Calculations on a gold substitutional in Ge (at the measured lattice, charge -2, spin 1/2, about Cs symmetry, nucleus: Ge with 4 Ge at 2.43 to 2.46 Å, 6.12 Å from the atom with the most spin) with hybrid DFT (HSE06) (remark: sensitive to the k-mesh; the isotropic part lacks core polarization) yield a ⁷³Ge principal hyperfine coupling constant of smallest magnitude of -6.70 MHz, a ⁷³Ge A-tensor principal component (second largest in magnitude) of -6.73 MHz and a ⁷³Ge A-tensor eigenvalue of largest magnitude of -9.50 MHz.